Computed values

formula, space group, system, functional, remark, result, expt.
stannite copper cadmium tin sulphide, -, "+2.4% uniaxial strain along [001], other dimensions held", r2SCAN meta-GGA, -, strain energy 3.358 meV per atom; applied uniaxial stress (σ > 0 for tension) 2.094 GPa, -
Zn2GeSiSbP3, P1, on the lattice of Zn2SnSiSbP3, SCAN0, -, calculated lowest direct bandgap 2.250 eV, -
WHfMoO6, P1, -, DFT (PBEsol), not the ground state; doubtful, b lattice parameter 5.039 Å; c 7.016 Å, -
InTaF6, R-3, -, r2SCAN meta-GGA, -, ⟨ε_∞⟩ 2.035; orientationally averaged refractive index in the long-wavelength limit 1.427; extraordinary minus ordinary refractive index 0.000, -
CaZnSSe, P-4m2, -, r²SCAN+D4, doubtful, m_h* (harmonic average over directions) 1.373 m_0, -
Cu2ZrP2, P-3m1, +3% uniaxial strain along [0001], DFT (PBEsol), -, electronic density of states near the Fermi level (within about 0.2 eV) 0.163 states/eV per atom; strain energy 7.876 meV per atom; applied uniaxial stress (σ > 0 for tension) 5.551 GPa, -
elemental rhodium, P63/mmc, +2% biaxial strain in the (0001) plane, optB88-vdW, -, calculated energy band gap 0.0 eV, "unstrained Rh (phase not stated): band gap = 0 eV (a metal, no gap)"
NaLiRaSnSe4, I-4, "+3.6% uniaxial strain along [001], other dimensions held", HSE06 hybrid DFT, -, calculated lowest direct bandgap 2.991 eV, -
SbNTe, P21/c, -, rVV10, -, volume 35 Å³ per atom, -
Ag2MnPbS4, I-42m, -, PET-OMat-S (machine-learned potential), -, formation energy from the elements -0.3 eV per atom, -
RbBrF2, P63/mmc, +1% biaxial strain in the (0001) plane, DFT (PBEsol), without LO-TO splitting, ω_max(Γ) 507 cm^-1, -
ScNi4Sb, F-43m, -, DFT-LDA, -, calculated energy band gap 0.0 eV, -
CdMgO2, P63/mmc, -, PBEsol+U, without LO-TO splitting, ω_max(Γ) 813 cm^-1, -
Nb6Cr, C2/m, +0.5% uniaxial strain along [100], SevenNet-l3i5 (machine-learned potential), -, strain energy 0.086 meV per atom; applied uniaxial stress (σ > 0 for tension) 0.299 GPa, -
CaCdBr2, R-3m, -, HSE06 hybrid DFT, -, formation energy from the elements -1.5 eV per atom, -
Sc2SnSe, R-3m, -, r2SCAN meta-GGA, doubtful: it relaxed to a cell whose proportions differ from the given one's by over 8%, calculated energy band gap 0.0 eV, -